Calculated properties

MgO (Fm-3m), Li on Mg's site next to Li on Mg's site, charge 0, spin 1, about D2h symmetry, nucleus: Mg with 6 O at 2.07 to 2.12 Å, 2.12 Å from the atom with the most spin, mean of 4 alike by hybrid DFT (HSE06) (remark: HSE06, which gave the structure, may spread the hole too far; the isotropic part lacks core polarization) => ²⁵Mg A-tensor eigenvalue closest to zero 0.97 MHz, ²⁵Mg principal hyperfine coupling constant of intermediate magnitude 1.26 MHz, principal value of A(²⁵Mg) with the greatest magnitude 1.34 MHz
monoclinic ZrO2 (P21/c), Mg on Zr's site next to Y on Zr's site, charge 0, spin 1/2, about C1 symmetry, nucleus: Mg with 6 O at 1.98 to 2.30 Å, part of the defect, 2.3 Å from the atom with the most spin by hybrid DFT (HSE06) (remark: the isotropic part lacks core polarization) => ²⁵Mg A-tensor eigenvalue closest to zero -0.02 MHz, ²⁵Mg principal hyperfine coupling constant of intermediate magnitude 0.75 MHz, principal value of A(²⁵Mg) with the greatest magnitude 0.87 MHz